Calculated properties

CH3CHCH2/Mo(110) / rev-vdW-DF2 / nearest surface Mo distance from adsorbate C: 2.19 Å / nearest surface Mo distance from adsorbate H: 2.03 Å / length of the longest C-H bond within the adsorbed species: 1.16 Å / largest C-C bond length inside the adsorbate: 1.52 Å